Calculations on AlCoMoNi [Pmmm] with SevenNet-0 (machine-learned potential) yield an atomic volume of 12.8 Å3/atom.

Calculations on IIrO<sub>6</sub>Sr [P312] with PBEsol+U yield an atomic volume of 14.3 Å3/atom.

Calculations on MoS<sub>6</sub>TaV<sub>2</sub> [R3] (under 5 GPa pressure) with DFT-PBEsol yield an atomic volume of 15.5 Å3/atom.

Calculations on CdSe<sub>2</sub>Zn [R3m] ((0001) biaxial strain, ε = -2%) with DFT-PBEsol yield an atomic volume of 24.5 Å3/atom.

Calculations on oxygen difluoride [I4<sub>1</sub>/amd] (under 2 GPa pressure) with rVV10 (remark: doubtful: two programs disagree under rVV10) yield an atomic volume of 13.4 Å3/atom.

Calculations on IrRh<sub>3</sub> [Pm-3m] (+1.5% strain applied along the [001] axis) with DFT-r2SCAN yield an atomic volume of 13.9 Å3/atom.

With PET-MAD-S 1.6 (machine-learned potential), we obtain for Ag<sub>3</sub>Br<sub>3</sub>Fr<sub>2</sub>I<sub>2</sub> [C2/m] an atomic volume of 36.5 Å3/atom.

Calculations on BaCu<sub>3</sub>Pt<sub>2</sub> [P6/mmm] with DFT-r2SCAN yield an atomic volume of 17.9 Å3/atom.

Calculations on AlN<sub>6</sub>Sc<sub>5</sub> [P2/m] with DFT-HSE06 yield an atomic volume of 10.8 Å3/atom.

Calculations on HfSeTe [P3m1] (under 3 GPa pressure) with DFT (LDA) yield an atomic volume of 23.7 Å3/atom.

With MACE-MPA-0 (machine-learned potential), we obtain for CClO<sub>2</sub>Pb [C2/m] an atomic volume of 17.8 Å3/atom.

With DFT-PBEsol, we obtain for AcGaO<sub>4</sub>Sr [I4mm] an atomic volume of 13.7 Å3/atom.

With DFT-r2SCAN, we obtain for AsCdRb [P4/nmm] an atomic volume of 29.6 Å3/atom.

Calculations on CdMg<sub>3</sub> [Fm-3m] with DFT-PBEsol yield an atomic volume of 21.3 Å3/atom.

With DFT-HSE06, we obtain for NbPd<sub>8</sub>V<sub>3</sub> [C2/m] an atomic volume of 14.4 Å3/atom.

With HISS, we obtain for As<sub>4</sub>BGa<sub>2</sub>In [Pm] an atomic volume of 21.3 Å3/atom.

Calculations on CaMgMoO<sub>6</sub>Sr [F-43m] with PET-MAD-S 1.6 (machine-learned potential) yield an atomic volume of 12.0 Å3/atom.

Calculations on Zr4N2TeSe [P-6m2] with DFT-r2SCAN yield an atomic volume of 16.9 Å3/atom.

With PET-MAD-S 1.6 (machine-learned potential), we obtain for Cd<sub>2</sub>MgS<sub>2</sub>Se [I-4m2] ((001) biaxial strain, ε = +0.8%) an atomic volume of 25.6 Å3/atom.

With DFT-PBEsol, we obtain for AlAuMg<sub>2</sub>Te<sub>4</sub> [I-42m] (under 1.5 GPa pressure) an atomic volume of 30.3 Å3/atom.

With r2SCAN+D3(BJ), we obtain for beryllium sulphide [P4/nmm] an atomic volume of 15.8 Å3/atom.

Calculations on Ag<sub>2</sub>Cu<sub>3</sub>Ir [P2/m] with DFT-PBEsol yield an atomic volume of 13.6 Å3/atom.

With DFT-r2SCAN, we obtain for In<sub>2</sub>LaPdSi [Imm2] an atomic volume of 22.2 Å3/atom.

Calculations on Ba<sub>3</sub>HfO<sub>9</sub>Ti<sub>2</sub> [P-3m1] with r2SCAN+D3(BJ)-ATM yield an atomic volume of 13.2 Å3/atom.